Compound & Space group & Case & Theory & Remark & Result \\
\hline
gas-phase insertion Ru(CH3)Cp(CO)2 + SiF2 → Ru(SiF2CH3)Cp(CO)2 & - & - & ωB97X-D3(BJ) & - & Hirshfeld charge on the Ru in the product 0.25 e; Hirshfeld charge on the Si in the product 0.32 e \\
Ru(acac)2 adsorbed on Al-terminated RuAl(100) precovered with 7.4 Al per nm² & - & 1.61 nm² cell, acac: acetylacetonate & RPBE//rev-vdW-DF2 & the same calculation in rev-vdW-DF2 missed its lab check on clean surfaces; it binds differently on the clean surface & change in adsorption energy from the clean surface (positive if weaker) 0.98 eV \\
amorphous 2:3:1 indium-gallium-zinc oxide & - & In atom (neighbours O at 2.08, 2.10, 2.10, 2.20, 2.25 and 2.26 Å; nearest metal Ga at 2.99 Å; 6.74 Å from the defect) at an O vacancy holding one H (charge 0; as H on metal; the missing O was bonded to 1 In, 2 Ga and 1 Zn; nearest metals Ga at 1.8 Å, Ga at 2.2 Å, In at 2.4 Å, Zn at 2.9 Å and Ga at 3.6 Å) & r²SCAN & a learned potential made the glass; it may ionize in a larger cell; this form is never the stable one in HSE06 & net s spin on the atom (in its PAW sphere) 0.006 electrons; net p spin on the atom (in its PAW sphere) 0.001 electrons; net d spin on the atom (in its PAW sphere) 0.001 electrons \\
Ru(0001) with 1 ML of H in fcc sites & - & O atom (bonded to C and Si; one of 3 alike) of intact adsorbed (3-aminopropyl)triethoxysilane, surface concentration Γ = 0.63 nm⁻² & r2SCAN ΔSCF on r2SCAN+rVV10 geometries & not checked against measurements; at best metastable, as a reacted form is lower & initial-state part of the O 1s shift (relative to O bonded to C and Si in gaseous APTES, after adding the adsorbate-free surface's work function) 1.08 eV \\
β-Si3N4(0001) with 6.0 NH2 and 6.0 NH per nm² & - & etch step (*N)SiF3 + HCl(g) + NH3(g) → *NH + NH3(g) + SiClF3(g) (HCl breaking the last Si-N back bond, with NH3 as the proton's relay; once the site has reacted with 2 HF), 1.50 nm² cell & r2SCAN+rVV10 & not checked against measurements & reaction energy (from the separated reactants to the separated products) -0.14 eV; reaction energy (from the separated reactants to the adsorbed products, before desorption) -1.54 eV; desorption energy of both gaseous products 1.40 eV \\
Y,P co-doped antipolar orthorhombic Pbca HfO$_2$ with 3.12% Y and 3.12% P on the cation sites & - & zero stress, one Hf$_{30}$YPO$_{64}$ special quasirandom structure (SQS) & r2SCAN+rVV10 & not checked against measurements & energy relative to the polar Pca21 phase -1.9 meV per formula unit \\
conversion of CH$_3$C(O)OOH and SiH$_3$(CH$_3$) to CH$_3$COOH and SiH$_2$(OH)(CH$_3$) in an aqueous medium & - & undissociated species, c = 1 mol/L, pure H2O as implicit solvent only & DLPNO-CCSD(T)/CBS//B3LYP-D4 plus ωB97M-V/SMD solvation & checked against only a few measurements & Gibbs energy of reaction at 25 °C -435.5 kJ/mol \\
Ge(100)-(2×1), with one SH and one H on each dimer, and every SH on the same side of the row & - & band of the antisymmetric deformation of CH3 bonded to N (12 modes per cell) at the reacting site after the step S-H* + Hf(NMe2)4 → S-Hf(NMe2)3* + HNMe2, 1.3 nm² cell & GGA-PBEsol & not checked against measurements; the product may have lower forms; rough, from few k-points & infrared intensity (per cell, summed over both in-plane directions) 99 km/mol \\
monoclinic HfO2 & P21/c & Ba on Hf's site next to Sn on Hf's site, charge -1, spin 1/2, about C1 symmetry, nucleus: Ba with 8 O at 2.38 to 3.21 Å, part of the defect, 4.43 Å from the atom with the most spin & r2SCAN on HSE06 geometries & the isotropic part lacks core polarization & isotropic ¹³⁷Ba hyperfine coupling a 88.4 MHz; axial ¹³⁷Ba hyperfine coupling b (A∥ = a + 2b) 26.3 MHz \\
formation of VCl$_3$ and SiH$_3$Cl from VCl$_4$ and SiH$_3$ via gas-phase abstraction & - & - & ωB97X-D3(BJ) & - & reaction entropy at 298 K and 1 bar 14.0 J/(mol K) \\
(101) face of α-cristobalite SiO$_2$ carrying 4.9 F per nm² and then 0.6 added HF per nm² & - & recoil ejection of H from the surface, primary knock-on atom H in the topmost position, 1 H–O bond to the slab, directed along the normal toward vacuum, 1.63 nm² cell, 0 K & r²SCAN & - & length of its H-O bond to the surface (before the kick) 0.96 Å; Bader charge of the kicked H (before the kick) 0.67 e; mean Bader charge of the O bonded to it (before the kick) -1.44 e \\
substitutional N at the Si site near the interface between SiO$_2$ and the polar faces of 4H-SiC & - & SiC side of interface 2 between C-face 4H-SiC(000$\bar{1}$) and SiO$_2$, depth 0.6 Å, site with bonds to 4 C & r²SCAN & one site in one model; one charge is only metastable; includes a wider rearrangement of the stack; its depth differs with its charge; the same calculation in HSE06 missed its lab check & transition level above valence band of 4H-SiC (+3/+2) -1.77 eV; transition level above valence band of 4H-SiC (+2/+1) -1.15 eV \\
pre-reactive complex for the oxidative addition reaction RuH$_2$(PF$_3$)$_3$ + CH$_3$OH → RuH$_3$(CH$_3$O)(PF$_3$)$_3$ in the gas phase & - & in the singlet electronic state & ωB97X-D3(BJ) & - & entropy at 298 K and 1 bar relative to the separated reactants -168.3 J/(mol K); total Hirshfeld charge on the first reactant's atoms -0.20 e \\
capacitor at V = 0 (film: wurtzite Al$_{0.67}$Sc$_{0.33}$N (0001), both electrodes: TiN (111) with Ti termination) & - & 8 cation planes thick, ordered alloy with zigzag chains of the rarer cation, rock-salt TiN strained to fit the film, abrupt single-domain model, with Sc in place of all the outermost cations at its top interface, at the bottom electrode & TASK on r2SCAN+rVV10 geometries & the same calculation in r2SCAN+rVV10 missed its lab check; the electrode is strained by up to 5.6%; carriers spilled into the film in r2SCAN+rVV10, so barriers and fields reflect a pinned band edge, not the interface; includes any change in the interface's bonding & change in the electron barrier on polarization switching (pointing away from the electrode minus toward it) -1.38 eV \\
added Si atom in a-Ni$_{50}$Ta$_{50}$ & - & largest interstitial voids as initial sites, relaxed, arithmetic mean over sites & r²SCAN & a learned potential made the glass & Bader charge of Si (at rest) -0.57 e; Bader volume of Si (at rest) 14.4 Å³; magnetic moment of Si (at rest) 0 μB; distance from Si to its nearest atom (at rest) 2.25 Å \\
zinc-blende GaAs & - & pair made of zinc substituting for gallium and an arsenic monovacancy, total spin moment of 0 μB in the 0 charge state and 1 μB in the -1 charge state, with a metastable structure in the 0 charge state & DD-r2SCAN & one charge is never the lowest (negative U) & transition level above valence band (0/-1) 1.04 eV; transition level below conduction band (0/-1) 0.31 eV \\
bare AlN(10$\bar{1}$0) surface & - & ordered monolayer of the alcohol C4H10O (R-OH → RO* + H*, R = butyl, H* on a surface anion) & rev-vdW-DF2 & this kind of calculation missed its lab check & packing density with the lowest energy per molecule (out of 2.59, 3.24 and 4.32) 3.24 molecules/nm² \\
O-vacancy defect near the interface of an amorphous Hf$_{0.5}$Zr$_{0.5}$O$_2$ film on amorphous SiO$_2$ & - & 1.3 Å into the amorphous Hf0.5Zr0.5O2 from interface 2, total charge +1, reaction: H in the O vacancy → the vacancy + H on a nearby anion & r2SCAN + transition-state theory with a kT/h prefactor & one path at one site in one model; not checked against measurements & log10 of the zero-point-corrected forward rate per second (at 125 °C) -21.0; log10 of the zero-point-corrected forward rate per second (at 400 °C) -6.9; log10 of the zero-point-corrected reverse rate per second (at 125 °C) 9.6; log10 of the zero-point-corrected reverse rate per second (at 400 °C) 11.2 \\
MFM capacitor at 0 V (ferroelectric: tetragonal P4mm BaTiO$_3$ (001), both electrodes: Cr (001)) & - & 17 cation planes thick, ending in BaO, bcc Cr strained to fit the film, started as one domain, polarity named as it started, planes counted from the interface that the polarization points away from & r2SCAN+rVV10 & not checked against measurements; the film split into two opposed domains, so its polarization and field are only means & out-of-plane polar cation-anion offset in cation plane 1 0.57 Å; out-of-plane polar cation-anion offset in cation plane 2 0.25 Å; out-of-plane polar cation-anion offset in cation plane 3 0.19 Å; out-of-plane polar cation-anion offset in cation plane 4 0.18 Å; out-of-plane polar cation-anion offset in cation plane 5 0.13 Å; out-of-plane polar cation-anion offset in cation plane 6 0.14 Å \\
zinc-blende AlAs & - & chromium substituting for aluminum, most stable configuration of each charge state & DD-r2SCAN & not checked against measurements & relaxation volume (charge 0) 1.4 Å³; slope of the formation energy with tensile biaxial strain in the (001) plane (charge 0, minimum over orientations) -42 meV/%; slope of the formation energy with tensile biaxial strain in the (001) plane (charge 0, maximum over orientations) 10 meV/%; slope of the formation energy with tensile strain under uniaxial stress along [110] (charge 0, minimum over orientations) -53 meV/%; slope of the formation energy with tensile strain under uniaxial stress along [110] (charge 0, maximum over orientations) 12 meV/% \\
4H-SiC & - & pair made of boron substituting for silicon and gallium substituting for silicon, 4H polytype, charge -1, spin 1/2, on the hexagonal site of Si and the hexagonal site of Si, about C1 symmetry, nucleus: B with 4 C at 1.67 to 1.82 Å, part of the defect, 1.67 Å from the atom with the most spin & HSE & in a test radical the isotropic part was over 25% off the all-electron value & principal ¹¹B hyperfine value (smallest in size) -16.2 MHz; principal ¹¹B hyperfine value (middle in size) -19.8 MHz; principal ¹¹B hyperfine value (largest in size) -21.9 MHz; core-polarization part of the isotropic ¹¹B hyperfine coupling -0.11 MHz \\
single Mg adatom at an A-type step on Mg(0001) & - & - & r2SCAN+rVV10 & this method missed its lab check on barriers & hopping barrier along the step's foot 0.248 eV; barrier for descending the step by a hop, from its upper edge 0.157 eV; barrier for descending the step by exchange, from its upper edge 0.003 eV \\
alpha-Al2O3 & R-3c & Cl on O's site next to Mg on Al's site, charge +1, spin 1/2, about C1 symmetry, nucleus: Cl with 3 Al at 2.13 to 2.26 Å and 1 Mg at 2.32 Å, part of the defect, 2.75 Å from the atom with the most spin & r2SCAN on HSE06 geometries & this charge is never the stable one; the isotropic part lacks core polarization; in a test radical the isotropic part was over 25% off the all-electron value & isotropic ³⁵Cl hyperfine coupling a -0.36 MHz; axial ³⁵Cl hyperfine coupling b (A∥ = a + 2b) 1.81 MHz \\
elementary step Si$_3$H$_8$(ads) + I(ads) → SiH$_3$SiH$_2$SiH$_2$(ads) + HI(ads) on Si-terminated TaSi$_2$(10$\bar{1}$2) at a precoverage of 6.5 I nm⁻² & - & in-plane cell area 1.53 nm² & rev-vdW-DF2 & this method missed its lab check on clean surfaces' barriers; the surface itself rearranges; an adsorbed state may be short-lived; the barrier may be too high, as the path starts above the reactants' lowest state; the layer rearranges into a higher form than its reference, and a lower one may exist; the search may have missed a lower arrangement of the layer; a lower path, on which other bonds change too, may exist & reverse activation barrier from the separately adsorbed products 1.37 eV \\